Calculated properties

r²SCAN on HSE06 geometries run on cassiterite (SnO2), N replacing O, charge +3, spin 1, about C1 symmetry, nucleus: Sn with 4 O at 1.92 to 2.07 Å and 1 N at 2.22 Å, 2.22 Å from the atom with the most spin (remark: this charge is never the stable one; the isotropic part lacks core polarization) finished: isotropic ¹¹⁹Sn hyperfine coupling constant A_iso = -107 MHz, ¹¹⁹Sn dipolar hyperfine coupling T (A∥ = a_iso + 2T) = -19.3 MHz
DD-PBE0 on HSE06 geometries run on Si-I, In-Sn pair (In_Si–Sn_Si), charge 0, spin 1/2, about C3v symmetry, nucleus: Sn with 3 Si at 2.52 Å and 1 In at 2.80 Å, part of the defect and with the most spin (remark: the isotropic part lacks core polarization) finished: isotropic ¹¹⁹Sn hyperfine coupling constant A_iso = -113 MHz, ¹¹⁹Sn dipolar hyperfine coupling T (A∥ = a_iso + 2T) = -240 MHz